* bare anatase TiO2(101), ordered monolayer of the phosphonic acid C2H7O3P (R-PO(OH)2 → RPO3H* + H*, R = ethyl, H* on a surface anion), 3.45 molecules per nm², 2 per cell: BEEF-vdW on rev-vdW-DF2 geometries (remark: not checked against measurements) monolayer formation energy per molecule from the uncoated substrate and the vapor (negative values favorable) -1.78 eV
* gaseous IrCl3Br⁻, triplet, anion of: bromotrichloroiridium: ωB97X-D3(BJ) ZPVE 0.120 eV, lowest vibrational frequency in the harmonic approximation 20 cm-1, highest normal-mode frequency (harmonic) 367 cm-1
* polar orthorhombic (Pca21) Hf₀.₅Zr₀.₅O₂ with Co on 9.38% of the cation sites and compensating vacancies on 4.69% of the O sites, relaxed lattice parameters and positions (zero stress), one Zr₁₅Hf₁₄Co₃O₆₁ SQS, no configurational averaging: hybrid DFT (HSE06) (remark: not checked against measurements) B_VRH 192 GPa, VRH shear modulus 84 GPa
* W(110) (clean surface), reaction WCl5 → WCl4* + Cl* at a full inhibitor layer of aniline (bound by aniline → C6H6N* + ½ H2; 2.0 per nm²), less one molecule per cell,, 1.48 nm² periodic slab, gas held at 10 Pa: transition-state theory on r²SCAN+rVV10 (remark: not checked against measurements; with estimated vibrations) log10 of the frequency factor for reaction of the adsorbed molecule in s⁻¹ at 400 °C 13.2, log10 of the first-order rate constant for reaction of the adsorbed species, in s⁻¹, at 400 °C 10.9
* Ru (Fm-3m), substitutional Re on the Ru site at the (111) intrinsic stacking fault: RPBE on rescaled r²SCAN geometries (VASP) (remark: not checked against measurements) segregation energy at the site closest to the fault plane (negative = bound) -0.046 eV
* gas-phase reaction InMe3(NH3) → InMe3 + NH3: ωB97M-V//PBE0-D3(BJ) (remark: this method missed its lab check) BDE at 298 K 61.1 kJ mol⁻¹, ΔG (298 K, 1 bar) 23 kJ mol⁻¹, ΔG (500 K, 1 bar) -5 kJ mol⁻¹, ΔG (700 K, 1 bar) -31 kJ mol⁻¹
* ferroelectric LiNbO3 (R3c), Y on Nb's site: DD-RSH-CAM d_min(Y–O), q = +4 2.08 Å, Y displacement from the ideal lattice site, charge state +4 0.34 Å, d_min(Y–O), q = +2 2.09 Å, Y displacement from the ideal lattice site, charge state +2 0.26 Å, d_min(Y–O), q = -2 2.15 Å, Y displacement from the ideal lattice site, charge state -2 0.05 Å
* In-Ga-Zn oxide (amorphous, 5:1:6 metal atomic ratio), H atom (of a hydroxyl; nearest O at 1.018 and 1.52 Å; its O has Zn at 2.03 Å (which has 4 O), In at 2.16 Å (5 O)) at interstitial H (charge -1; as a hydroxyl; nearest metals Zn at 2.3 Å, In at 2.6 Å, In at 2.8 Å, Zn at 2.9 Å and In at 2.9 Å): HSE06 on r²SCAN geometries (remark: such values missed their lab check, which had only other elements; a learned potential made the glass; it may ionize in a larger cell; metals trap two of the electrons, and in HSE06 such forms are almost never as stable as charge +1) ²H quadrupole coupling C_Q (eQV_zz/h) 0.153 MHz, η (EFG) 0.02
* gaseous IrCp(PMe3)⁻, doublet, anion of: (cyclopentadienyl)(trimethylphosphine)iridium: ωB97X-D3(BJ) Hirshfeld atomic charge of Ir -0.25 e, q_Hirshfeld(Cp) -0.53 e, Hirshfeld charge on the trimethylphosphine ligand -0.22 e, Hirshfeld spin density on Ir 0.74, Cp spin population (Hirshfeld) 0.14, Hirshfeld spin population of coordinated trimethylphosphine 0.12
* a Si dangling bond (backed by two Si and one O) with P in place of the Si near the interface of Al2O3 on Si(001), 0.6 Å into the Si from interface 1, the upper (001) face of Si against Al2O3: hybrid DFT (HSE06) (remark: one site in one model; the defect moves or rebonds away from this site; this method missed its lab check) Et − Ev (-1/-2), Si 0.70 eV
* the reaction Mo((CH3)3CN)2Cl2* + SiH3* → Mo((CH3)3CN)2Cl* + SiH3Cl* on Mo(110): r²SCAN+rVV10//rev-vdW-DF2 (remark: the same calculation in rev-vdW-DF2 missed its lab check; only an estimate, as no saddle converged; the top lies below the separated reactants or products) activation barrier from reactants adsorbed at infinite separation 0.74 eV
* SiCl₂F₂ on the Si-terminated (111) surface of CoSi₂: RPBE//rev-vdW-DF2 (remark: the same calculation in rev-vdW-DF2 missed its lab check) adsorption energy ΔE_ads (exothermic negative) 0.17 eV, formation energy relative to HF(g), SiH₄(g), HCl(g) and H₂(g) -3.52 eV
* m-phase Hf₀.₅Zr₀.₅O₂ (P21/c) with a tin content of 18.8% of all cations, relaxed lattice parameters and positions (zero stress), one Hf₁₃Zr₁₃Sn₆O₆₄ SQS, no configurational averaging: HSE06 on r²SCAN+rVV10 geometries (remark: not checked against measurements) E − E_Pca2_1 -54.5 meV per formula unit
* Ca₅Ge₃ (I4/mcm), r2SCAN-optimized geometry: HSE06 + Boltzmann transport with a constant mean free path (remark: the same calculation in r2SCAN missed its lab check; the structure isn't fully relaxed; its Fermi surface is small, so slight doping could change this greatly; a component's sign depends on the scattering that is assumed) low-field ordinary Hall constant at 295 K for a field applied along the a direction (positive if hole-like) 45.0 ×10⁻¹⁰ m³/C, low-field ordinary Hall coefficient RH at 295 K for B ∥ c -127 ×10⁻¹⁰ m³/C, direction-averaged initial slope dρ_H/dB of the ordinary Hall resistivity at 295 K (negative if electron-like) -12.5 ×10⁻¹⁰ m³/C
* gas-phase fragmentation of H₂O⁺ to H⁺ and neutral OH: ωB97M-V//ωB97X-D3(BJ) (remark: not checked against measurements) ΔE_diss(0 K) 5.97 eV
* gallium zinc oxide (amorphous, 5 Ga per 1 Zn), O vacancy (charge +1; the missing O was bonded to 2 Ga and 1 Zn; nearest metals Ga at 1.8 Å, Ga at 2.1 Å, Zn at 2.4 Å, Ga at 2.8 Å and Ga at 3.2 Å): HSE06 on r²SCAN geometries (remark: not checked against measurements; a learned potential made the glass; this form is never the stable one in HSE06) rms EPR linewidth ΔB_rms (whole pattern, In, Ga and H hyperfine structure) 104.4 mT, overall ESR hyperfine broadening from In, Ga and H nuclei (standard deviation σ, single dominant nucleus excluded) 11.2 mT, spin participation ratio (as a fraction of a cell of about 170 atoms) 0.034